Task: estimate the HSE06 hybrid DFT result for gadolinium on the carbon site in 3C-silicon carbide [F-43m] (charge state +3, Gd relaxed off-center) (remark: from a small supercell, whose images affect the defect strongly).
Answer: on-site force constant of Gd (softest direction) 8.9 eV/Å², on-site force constant of Gd (intermediate direction) 20.5 eV/Å² and on-site force constant of Gd (stiffest direction) 34.6 eV/Å²